With GGA-PBEsol, we obtain for orthorhombic HfNbTi2O8 in Cmm2 (P = 2.5 GPa) a net spin moment of 0.06 Bohr magnetons per atom.

With GGA-PBE, we obtain for rhombohedral LiOsO3 in R-3c a volume per atom of 10.1 Å^3/atom.

With PW91, we obtain for rhombohedral YGaN2 in R-3m (lattice parameters set to YInN2 values) a computed smallest valence-to-conduction band gap at the same k-point of 0.736 eV.

With r²SCAN, we obtain for AlNO4 in P21 (remark: doubtful: it includes the strain energy of another functional's geometry) a formation energy from the elements of -1.05 eV/atom.